Simulation summary

* Mn$_{2}$Fe$_{2}$BSbAs (space group P4/m, tetragonal): r2SCAN meta-GGA energy of formation -0.16 eV/atom
* RaS (space group Cmcm, orthorhombic): HSE06+D3 calculated least direct gap 3.13 eV, calculated band gap with spin-orbit coupling 2.96 eV, density 6.88 g/cm³, energy above competing phases 90 meV/atom; vs experimental value: RaS (Fm-3m): density = 6.03 g/cm³
* SrBe$_{2}$N$_{2}$ (space group I4/mcm, tetragonal), (001) face: G0W0@r2SCAN, with the vacuum from r2SCAN (remark: about 2.5 eV more on a face of like energy) ionisation energy by G0W0 2.48 eV, electron affinity by G0W0 -1.09 eV
* AgInSnSeS$_{3}$ (space group Ima2, orthorhombic): r2SCAN meta-GGA shear modulus 23 GPa, Young's modulus 62 GPa